DFT results

Sr$_{2}$PtGa in P2$_{1}$/m / r2SCAN / electric field gradient V$_{zz}$ at Ga: 4.53 ×10²¹ V/m² / gallium electric field gradient (EFG) asymmetry parameter: 0.59 / Ga quadrupolar coupling constant C$_{Q}$ (absolute value): 18.7 MHz / frequency of the uppermost Ga NQR line: 9.89 MHz
AgTlK₂Cl₆ in P2₁/c / r²SCAN+rVV10 / electric field gradient V$_{zz}$ at K: -0.59 ×10²¹ V/m² / potassium electric field gradient (EFG) asymmetry parameter: 0.23 / K quadrupolar coupling constant C$_{Q}$ (absolute value): 0.862 MHz / frequency of the uppermost K NQR line: 0.435 MHz / electric field gradient V$_{zz}$ at Tl: 2.95 ×10²¹ V/m² / thallium electric field gradient (EFG) asymmetry parameter: 0.42
ilmenite AgSbO$_{3}$ / r2SCAN / electric field gradient V$_{zz}$ at Ag: -0.15 ×10²¹ V/m² / silver electric field gradient (EFG) asymmetry parameter: 0.00 / electric field gradient V$_{zz}$ at Sb: 3.93 ×10²¹ V/m² / antimony electric field gradient (EFG) asymmetry parameter: 0.00 / Sb quadrupolar coupling constant C$_{Q}$ (absolute value): 51.6 MHz / frequency of the uppermost Sb NQR line: 15.5 MHz
Ti3MnPt12 in P4/mmm / r2SCAN / electric field gradient V$_{zz}$ at Mn: 1.00 ×10²¹ V/m² / manganese electric field gradient (EFG) asymmetry parameter: 0.08 / Mn quadrupolar coupling constant C$_{Q}$ (absolute value): 7.95 MHz / frequency of the uppermost Mn NQR line: 2.38 MHz
Y$_{2}$Sc$_{3}$Ga$_{4}$ in P2$_{1}$/c / r2SCAN / electric field gradient V$_{zz}$ at Y: 3.32 ×10²¹ V/m² / yttrium electric field gradient (EFG) asymmetry parameter: 0.33
Rb$_{2}$MnSe$_{2}$ in Ibam / r²SCAN+rVV10 / electric field gradient V$_{zz}$ at Rb: -2.35 ×10²¹ V/m² / rubidium electric field gradient (EFG) asymmetry parameter: 0.15 / Rb quadrupolar coupling constant C$_{Q}$ (absolute value): 7.60 MHz / frequency of the uppermost Rb NQR line: 3.81 MHz / electric field gradient V$_{zz}$ at Mn: -1.52 ×10²¹ V/m² / manganese electric field gradient (EFG) asymmetry parameter: 0.16
ZrTiZnN in Cmcm / r2SCAN / electric field gradient V$_{zz}$ at Zr: 8.09 ×10²¹ V/m² / zirconium electric field gradient (EFG) asymmetry parameter: 0.95 / Zr quadrupolar coupling constant C$_{Q}$ (absolute value): 34.4 MHz / frequency of the uppermost Zr NQR line: 9.18 MHz / electric field gradient V$_{zz}$ at Ti: -2.47 ×10²¹ V/m² / titanium electric field gradient (EFG) asymmetry parameter: 0.62
Sc$_{9}$HfAl$_{2}$ in P4/mmm / r2SCAN / electric field gradient V$_{zz}$ at Hf: -4.98 ×10²¹ V/m² / hafnium electric field gradient (EFG) asymmetry parameter: 0.00 / Hf quadrupolar coupling constant C$_{Q}$ (absolute value): 406 MHz / frequency of the uppermost Hf NQR line: 87.0 MHz / electric field gradient V$_{zz}$ at Al: 0.49 ×10²¹ V/m² / aluminum electric field gradient (EFG) asymmetry parameter: 0.00